Relaxed structures from a DFT study of Si2H6 adsorbed on Si-terminated tetragonal MoSi2(112) precovered with 9.7 CO per nm²

They can include metastable forms and reference structures, such as a clean host or a free molecule. Learned potentials proposed many of the starting structures, and made any amorphous part.

A slab (C12H6Mo24O12Si62), relaxed in rev-vdW-DF2 with the first 48 atoms held:
116
Lattice="12.8556 0 0 -3.222 9.6417 0 0 0 27.5" pbc="T T F"
Si 3.178 3.18 6
Si 9.606 3.18 6
Si -0.039 6.394 6
Si 6.389 6.394 6
Si 3.172 9.608 6
Si 9.6 9.608 6
Si 5.609 2.397 6.673
Si 12.036 2.397 6.673
Si 2.392 5.611 6.673
Si 8.82 5.611 6.673
Si -0.825 8.825 6.673
Si 5.603 8.825 6.673
Mo 1.581 1.583 7.321
Mo 8.009 1.583 7.321
Mo 4.793 4.797 7.321
Mo 11.22 4.797 7.321
Mo 1.576 8.011 7.321
Mo 8.004 8.011 7.321
Si 3.982 0.769 7.968
Si 10.41 0.769 7.968
Si 0.765 3.983 7.968
Si 7.193 3.983 7.968
Si 3.977 7.197 7.968
Si 10.404 7.197 7.968
Si 3.196 3.199 8.641
Si 9.624 3.199 8.641
Si -0.02 6.413 8.641
Si 6.407 6.413 8.641
Si 3.191 9.627 8.641
Si 9.619 9.627 8.641
Mo 5.597 2.385 9.289
Mo 12.024 2.385 9.289
Mo 2.38 5.599 9.289
Mo 8.808 5.599 9.289
Mo -0.836 8.813 9.289
Mo 5.591 8.813 9.289
Si 1.57 1.571 9.937
Si 7.997 1.571 9.937
Si 4.781 4.785 9.937
Si 11.209 4.785 9.937
Si 1.564 7.999 9.937
Si 7.992 7.999 9.937
Si 4 0.787 10.609
Si 10.428 0.787 10.609
Si 0.784 4.001 10.609
Si 7.212 4.001 10.609
Si 3.995 7.215 10.609
Si 10.423 7.215 10.609
Mo 12.832 0.004 11.255
Mo 3.205 3.182 11.307
Mo 9.591 3.163 11.285
Mo -0.048 6.421 11.333
Mo 6.405 6.405 11.309
Mo 3.181 9.608 11.33
Si 8.906 5.523 11.812
Si 2.389 5.575 11.841
Si 5.585 2.395 11.943
Si 12.015 2.415 11.879
Si -0.876 8.795 11.922
Si 5.558 8.827 11.911
Si 8.015 8.211 12.399
Si 1.576 1.623 12.574
Si 4.828 4.815 12.617
Si 8.063 1.605 12.669
Si 11.22 4.84 12.741
Si 1.541 8.005 12.671
Mo 0.779 4.01 13.148
Mo 4.012 0.796 13.325
Mo 7.229 3.998 13.332
Mo 10.282 7.235 13.259
Mo 10.451 0.809 13.36
Mo 4.023 7.205 13.389
Si 9.765 3.288 13.847
Si 7.798 6.381 13.789
Si 3.194 9.616 13.829
Si -0.027 6.384 13.975
Si 2.983 3.184 14.095
Si 9.455 9.549 14.291
Si 2.209 5.699 14.37
Si 6.243 8.225 14.382
Si -1.086 9.084 14.409
Si -0.505 2.369 14.501
Si 5.557 2.532 14.552
Si 5.539 5.743 14.946
C 10.095 6.425 15.078
C 4.01 0.639 15.324
C 9.959 0.835 15.296
C 7.724 3.901 15.289
C 3.561 7.755 15.26
C 4.259 3.554 15.366
C 6.652 1.242 15.462
C -0.366 7.683 15.561
O 4.64 4.729 15.979
C 11.677 3.087 16.093
C 6.296 7.223 16.105
C 1.983 5.434 16.21
O 9.997 5.989 16.154
C 9.395 9.295 16.191
O 7.923 3.873 16.436
O 3.321 7.936 16.391
O 4.059 0.539 16.485
O 9.828 0.914 16.452
O 7.117 1.007 16.526
O -0.279 7.413 16.717
H 1.717 2.218 17.056
O 11.591 3.537 17.152
O 6.732 7.307 17.209
O 1.697 5.236 17.302
O 9.412 9.056 17.31
H 5.235 2.564 18.216
Si 2.079 2.039 18.507
H 2.136 0.57 18.768
H 4.013 4.551 18.913
Si 4.116 3.07 19.062
H 0.959 2.622 19.308
H 4.404 2.752 20.492

A slab (C12H6Mo24O12Si62), relaxed in rev-vdW-DF2 with the first 48 atoms held:
116
Lattice="12.8556 0 0 -3.222 9.6417 0 0 0 27.5" pbc="T T F"
Si 3.178 3.18 6
Si 9.606 3.18 6
Si -0.039 6.394 6
Si 6.389 6.394 6
Si 3.172 9.608 6
Si 9.6 9.608 6
Si 5.609 2.397 6.673
Si 12.036 2.397 6.673
Si 2.392 5.611 6.673
Si 8.82 5.611 6.673
Si -0.825 8.825 6.673
Si 5.603 8.825 6.673
Mo 1.581 1.583 7.321
Mo 8.009 1.583 7.321
Mo 4.793 4.797 7.321
Mo 11.22 4.797 7.321
Mo 1.576 8.011 7.321
Mo 8.004 8.011 7.321
Si 3.982 0.769 7.968
Si 10.41 0.769 7.968
Si 0.765 3.983 7.968
Si 7.193 3.983 7.968
Si 3.977 7.197 7.968
Si 10.404 7.197 7.968
Si 3.196 3.199 8.641
Si 9.624 3.199 8.641
Si -0.02 6.413 8.641
Si 6.407 6.413 8.641
Si 3.191 9.627 8.641
Si 9.619 9.627 8.641
Mo 5.597 2.385 9.289
Mo 12.024 2.385 9.289
Mo 2.38 5.599 9.289
Mo 8.808 5.599 9.289
Mo -0.836 8.813 9.289
Mo 5.591 8.813 9.289
Si 1.57 1.571 9.937
Si 7.997 1.571 9.937
Si 4.781 4.785 9.937
Si 11.209 4.785 9.937
Si 1.564 7.999 9.937
Si 7.992 7.999 9.937
Si 4 0.787 10.609
Si 10.428 0.787 10.609
Si 0.784 4.001 10.609
Si 7.212 4.001 10.609
Si 3.995 7.215 10.609
Si 10.423 7.215 10.609
Mo 12.834 0.01 11.293
Mo 3.204 3.181 11.309
Mo 9.59 3.16 11.306
Mo -0.052 6.412 11.327
Mo 6.405 6.406 11.306
Mo 3.177 9.609 11.332
Si 8.901 5.529 11.805
Si 2.385 5.578 11.837
Si 5.582 2.392 11.942
Si 12.027 2.43 11.864
Si -0.842 8.802 11.913
Si 5.548 8.831 11.909
Si 7.992 8.222 12.409
Si 1.562 1.613 12.646
Si 4.815 4.824 12.612
Si 8.036 1.596 12.673
Si 11.211 4.819 12.727
Si 1.523 7.994 12.704
Mo 0.779 4.008 13.148
Mo 10.306 7.252 13.223
Mo 4.007 0.791 13.332
Mo 10.476 0.858 13.359
Mo 7.215 4.021 13.351
Mo 4.023 7.217 13.386
Si 7.815 6.391 13.784
Si 9.634 3.296 13.902
Si 3.171 9.618 13.851
Si 9.573 9.625 13.901
Si 3.006 3.22 14.042
Si -0.083 6.388 13.997
Si 2.162 5.75 14.359
Si 6.243 8.243 14.38
Si -1.06 9.026 14.483
Si -0.582 2.485 14.563
Si 5.547 2.53 14.558
Si 5.521 5.759 14.927
C 9.981 6.716 15.124
C 3.898 0.734 15.345
C 9.993 0.862 15.322
C 4.252 3.576 15.348
C 7.623 3.971 15.326
C 3.552 7.76 15.258
C 6.629 1.238 15.484
C 10.896 3.486 15.554
C -0.294 7.638 15.633
O 4.628 4.746 15.969
C 0.473 2.08 16.095
C 6.263 7.24 16.092
C 2.036 5.386 16.208
O 9.803 6.485 16.252
O 3.312 7.932 16.391
O 3.907 0.706 16.512
O 9.835 0.905 16.472
O 7.809 3.97 16.474
O 7.086 1.013 16.553
O 10.765 3.95 16.635
O -0.09 7.411 16.78
H 8.986 9.063 16.992
O 1.097 2.144 17.056
O 6.625 7.322 17.222
O 1.825 5.118 17.3
H -1.862 9.008 18.295
Si 9.502 9.018 18.406
H 8.848 5.915 18.927
H 12.316 0.667 19.041
Si 8.734 7.199 19.673
H 7.326 7.425 20.101
H 9.601 7.136 20.888

A slab (C12H6Mo24O12Si62), relaxed in rev-vdW-DF2 with the first 48 atoms held:
116
Lattice="12.8556 0 0 -3.222 9.6417 0 0 0 27.5" pbc="T T F"
Si 3.178 3.18 6
Si 9.606 3.18 6
Si -0.039 6.394 6
Si 6.389 6.394 6
Si 3.172 9.608 6
Si 9.6 9.608 6
Si 5.609 2.397 6.673
Si 12.036 2.397 6.673
Si 2.392 5.611 6.673
Si 8.82 5.611 6.673
Si -0.825 8.825 6.673
Si 5.603 8.825 6.673
Mo 1.581 1.583 7.321
Mo 8.009 1.583 7.321
Mo 4.793 4.797 7.321
Mo 11.22 4.797 7.321
Mo 1.576 8.011 7.321
Mo 8.004 8.011 7.321
Si 3.982 0.769 7.968
Si 10.41 0.769 7.968
Si 0.765 3.983 7.968
Si 7.193 3.983 7.968
Si 3.977 7.197 7.968
Si 10.404 7.197 7.968
Si 3.196 3.199 8.641
Si 9.624 3.199 8.641
Si -0.02 6.413 8.641
Si 6.407 6.413 8.641
Si 3.191 9.627 8.641
Si 9.619 9.627 8.641
Mo 5.597 2.385 9.289
Mo 12.024 2.385 9.289
Mo 2.38 5.599 9.289
Mo 8.808 5.599 9.289
Mo -0.836 8.813 9.289
Mo 5.591 8.813 9.289
Si 1.57 1.571 9.937
Si 7.997 1.571 9.937
Si 4.781 4.785 9.937
Si 11.209 4.785 9.937
Si 1.564 7.999 9.937
Si 7.992 7.999 9.937
Si 4 0.787 10.609
Si 10.428 0.787 10.609
Si 0.784 4.001 10.609
Si 7.212 4.001 10.609
Si 3.995 7.215 10.609
Si 10.423 7.215 10.609
Mo 12.834 0.009 11.293
Mo 3.204 3.181 11.309
Mo 9.59 3.16 11.307
Mo -0.053 6.412 11.327
Mo 6.405 6.406 11.306
Mo 3.177 9.609 11.332
Si 8.901 5.529 11.806
Si 2.385 5.578 11.837
Si 5.582 2.392 11.942
Si 12.028 2.43 11.864
Si -0.842 8.802 11.913
Si 5.548 8.831 11.91
Si 7.992 8.222 12.41
Si 1.562 1.612 12.647
Si 4.814 4.824 12.612
Si 8.036 1.595 12.672
Si 11.212 4.819 12.726
Si 1.521 7.994 12.705
Mo 0.779 4.008 13.148
Mo 10.307 7.252 13.223
Mo 4.007 0.791 13.332
Mo 10.476 0.857 13.359
Mo 7.215 4.021 13.351
Mo 4.023 7.217 13.386
Si 7.814 6.391 13.784
Si 9.632 3.294 13.901
Si 3.17 9.617 13.85
Si 9.576 9.627 13.9
Si 3.005 3.219 14.042
Si -0.086 6.387 13.998
Si 2.16 5.751 14.358
Si 6.243 8.243 14.38
Si -1.059 9.024 14.486
Si -0.585 2.487 14.563
Si 5.547 2.53 14.558
Si 5.519 5.759 14.927
C 9.974 6.726 15.127
C 3.902 0.731 15.345
C 9.995 0.863 15.322
C 4.252 3.576 15.347
C 7.621 3.973 15.326
C 3.551 7.761 15.257
C 6.631 1.239 15.482
C 10.892 3.493 15.548
C -0.292 7.635 15.635
O 4.627 4.746 15.969
C 0.471 2.088 16.095
C 6.262 7.239 16.093
C 2.036 5.388 16.208
O 9.79 6.504 16.255
O 3.31 7.934 16.389
O 3.914 0.702 16.512
O 9.838 0.906 16.472
O 7.807 3.973 16.474
O 7.091 1.015 16.551
O 10.761 3.966 16.625
O -0.086 7.409 16.782
H 8.985 9.092 17.023
O 1.1 2.155 17.053
O 6.626 7.32 17.222
O 1.827 5.123 17.301
H -1.836 8.996 18.281
Si 9.531 9.027 18.424
H 8.882 5.922 18.946
H 12.378 0.675 19.082
Si 8.759 7.208 19.688
H 7.346 7.431 20.104
H 9.615 7.15 20.911

A slab (C12H6Mo24O12Si62), relaxed in rev-vdW-DF2 with the first 48 atoms held:
116
Lattice="12.8556 0 0 -3.222 9.6417 0 0 0 27.5" pbc="T T F"
Si 3.178 3.18 6
Si 9.606 3.18 6
Si -0.039 6.394 6
Si 6.389 6.394 6
Si 3.172 9.608 6
Si 9.6 9.608 6
Si 5.609 2.397 6.673
Si 12.036 2.397 6.673
Si 2.392 5.611 6.673
Si 8.82 5.611 6.673
Si -0.825 8.825 6.673
Si 5.603 8.825 6.673
Mo 1.581 1.583 7.321
Mo 8.009 1.583 7.321
Mo 4.793 4.797 7.321
Mo 11.22 4.797 7.321
Mo 1.576 8.011 7.321
Mo 8.004 8.011 7.321
Si 3.982 0.769 7.968
Si 10.41 0.769 7.968
Si 0.765 3.983 7.968
Si 7.193 3.983 7.968
Si 3.977 7.197 7.968
Si 10.404 7.197 7.968
Si 3.196 3.199 8.641
Si 9.624 3.199 8.641
Si -0.02 6.413 8.641
Si 6.407 6.413 8.641
Si 3.191 9.627 8.641
Si 9.619 9.627 8.641
Mo 5.597 2.385 9.289
Mo 12.024 2.385 9.289
Mo 2.38 5.599 9.289
Mo 8.808 5.599 9.289
Mo -0.836 8.813 9.289
Mo 5.591 8.813 9.289
Si 1.57 1.571 9.937
Si 7.997 1.571 9.937
Si 4.781 4.785 9.937
Si 11.209 4.785 9.937
Si 1.564 7.999 9.937
Si 7.992 7.999 9.937
Si 4 0.787 10.609
Si 10.428 0.787 10.609
Si 0.784 4.001 10.609
Si 7.212 4.001 10.609
Si 3.995 7.215 10.609
Si 10.423 7.215 10.609
Mo 12.834 0.01 11.292
Mo 3.204 3.181 11.31
Mo 9.59 3.16 11.306
Mo -0.053 6.412 11.326
Mo 6.405 6.406 11.307
Mo 3.176 9.609 11.332
Si 8.902 5.528 11.805
Si 2.385 5.579 11.838
Si 5.582 2.393 11.942
Si 12.027 2.43 11.865
Si -0.842 8.803 11.91
Si 5.548 8.831 11.909
Si 7.994 8.219 12.407
Si 1.562 1.612 12.645
Si 4.816 4.825 12.618
Si 8.035 1.596 12.669
Si 11.214 4.821 12.724
Si 1.518 7.994 12.71
Mo 0.78 4.009 13.15
Mo 10.306 7.252 13.222
Mo 4.005 0.792 13.334
Mo 10.473 0.852 13.348
Mo 7.219 4.017 13.35
Mo 4.023 7.218 13.388
Si 7.805 6.389 13.782
Si 9.642 3.295 13.898
Si 3.17 9.62 13.852
Si 9.573 9.625 13.9
Si 3.004 3.22 14.045
Si -0.09 6.389 14.01
Si 2.158 5.756 14.357
Si 6.243 8.246 14.378
Si -1.06 9.022 14.481
Si -0.561 2.469 14.564
Si 5.546 2.533 14.558
Si 5.521 5.771 14.941
C 9.963 6.681 15.112
C 3.892 0.733 15.346
C 9.969 0.867 15.3
C 4.252 3.581 15.347
C 7.629 3.962 15.325
C 3.547 7.765 15.257
C 6.619 1.24 15.49
C 10.91 3.472 15.546
C -0.325 7.633 15.653
O 4.627 4.748 15.972
C 0.479 2.095 16.115
C 6.258 7.261 16.105
C 2.024 5.397 16.207
O 9.772 6.426 16.231
O 9.798 0.915 16.449
O 3.302 7.937 16.389
O 3.898 0.705 16.514
O 7.815 3.957 16.473
O 7.064 1.011 16.564
O 10.78 3.933 16.628
O -0.168 7.409 16.808
H 9.129 9.14 16.878
O 1.071 2.171 17.096
O 6.621 7.361 17.232
O 1.805 5.143 17.302
Si 9.352 8.987 18.364
H -2.067 9.333 18.594
H 9.124 7.566 18.737
H 11.292 2.191 18.973
H 9.744 0.37 19.436
Si 11.164 0.812 19.533
H 11.579 0.837 20.967

A slab (C12H6Mo24O12Si62), relaxed in rev-vdW-DF2 with the first 48 atoms held:
116
Lattice="12.8556 0 0 -3.222 9.6417 0 0 0 27.5" pbc="T T F"
Si 3.178 3.18 6
Si 9.606 3.18 6
Si -0.039 6.394 6
Si 6.389 6.394 6
Si 3.172 9.608 6
Si 9.6 9.608 6
Si 5.609 2.397 6.673
Si 12.036 2.397 6.673
Si 2.392 5.611 6.673
Si 8.82 5.611 6.673
Si -0.825 8.825 6.673
Si 5.603 8.825 6.673
Mo 1.581 1.583 7.321
Mo 8.009 1.583 7.321
Mo 4.793 4.797 7.321
Mo 11.22 4.797 7.321
Mo 1.576 8.011 7.321
Mo 8.004 8.011 7.321
Si 3.982 0.769 7.968
Si 10.41 0.769 7.968
Si 0.765 3.983 7.968
Si 7.193 3.983 7.968
Si 3.977 7.197 7.968
Si 10.404 7.197 7.968
Si 3.196 3.199 8.641
Si 9.624 3.199 8.641
Si -0.02 6.413 8.641
Si 6.407 6.413 8.641
Si 3.191 9.627 8.641
Si 9.619 9.627 8.641
Mo 5.597 2.385 9.289
Mo 12.024 2.385 9.289
Mo 2.38 5.599 9.289
Mo 8.808 5.599 9.289
Mo -0.836 8.813 9.289
Mo 5.591 8.813 9.289
Si 1.57 1.571 9.937
Si 7.997 1.571 9.937
Si 4.781 4.785 9.937
Si 11.209 4.785 9.937
Si 1.564 7.999 9.937
Si 7.992 7.999 9.937
Si 4 0.787 10.609
Si 10.428 0.787 10.609
Si 0.784 4.001 10.609
Si 7.212 4.001 10.609
Si 3.995 7.215 10.609
Si 10.423 7.215 10.609
Mo 12.833 0.006 11.288
Mo 3.203 3.18 11.308
Mo 9.592 3.161 11.308
Mo -0.052 6.411 11.324
Mo 6.405 6.406 11.308
Mo 3.177 9.607 11.329
Si 8.902 5.532 11.811
Si 2.386 5.576 11.84
Si 5.579 2.396 11.943
Si 12.031 2.431 11.863
Si -0.844 8.798 11.914
Si 5.546 8.827 11.906
Si 7.993 8.22 12.413
Si 1.567 1.614 12.642
Si 4.813 4.825 12.626
Si 8.037 1.591 12.665
Si 11.214 4.828 12.727
Si 1.518 7.99 12.706
Mo 0.782 4.005 13.149
Mo 10.307 7.254 13.237
Mo 4.012 0.791 13.334
Mo 7.215 4.018 13.34
Mo 10.483 0.866 13.365
Mo 4.017 7.222 13.398
Si 7.795 6.386 13.785
Si 3.176 9.621 13.84
Si 9.614 3.278 13.886
Si 9.584 9.637 13.876
Si -0.103 6.393 14.003
Si 2.994 3.205 14.07
Si 2.144 5.754 14.361
Si 6.228 8.268 14.371
Si -1.056 9.046 14.489
Si -0.602 2.523 14.574
Si 5.551 2.532 14.563
Si 5.514 5.791 14.963
C 9.88 6.924 15.179
C 3.97 0.688 15.343
C 10.1 0.868 15.35
C 7.628 3.985 15.314
C 3.534 7.761 15.267
C 6.684 1.25 15.449
C 4.257 3.58 15.352
C 10.873 3.61 15.48
C -0.324 7.652 15.655
O 4.625 4.749 15.981
C 6.279 7.292 16.105
C 0.22 1.879 16.169
C 1.977 5.396 16.206
O 9.64 6.863 16.317
O 3.282 7.945 16.395
O 4.02 0.627 16.509
O 10.013 0.901 16.508
O 7.217 1.04 16.488
O 7.83 3.989 16.459
O 10.77 4.232 16.484
O -0.185 7.407 16.806
O 0.616 1.731 17.235
O 6.702 7.412 17.208
O 1.732 5.144 17.295
H 3.276 2.767 18.03
H 6.289 4.76 18.672
H 4.298 6.154 18.756
Si 3.678 3.109 19.429
Si 5.024 5.026 19.416
H 4.408 1.941 20.004
H 2.433 3.338 20.222
H 5.359 5.433 20.812
